Simulation summary

With an optimally tuned hybrid (PBE-based, with a spin-orbit correction), we obtain for BLaN₂ (P-1, no. 2) a min. direct gap minus E_g (optimally tuned hybrid DFT) of 0.16 eV.

With an optimally tuned hybrid (PBE-based, with a spin-orbit correction), we obtain for ZnIn2Te4 (I-4) a min. direct gap minus E_g (optimally tuned hybrid DFT) of 0.00 eV.

With an optimally tuned hybrid (PBE-based, with a spin-orbit correction), we obtain for orthorhombic AgInS₂ a min. direct gap minus E_g (optimally tuned hybrid DFT) of 0.00 eV.

Calculations on Sr2GeSe4 (Ama2) with an optimally tuned hybrid (PBE-based, with a spin-orbit correction) yield a min. direct gap minus E_g (optimally tuned hybrid DFT) of 0.08 eV.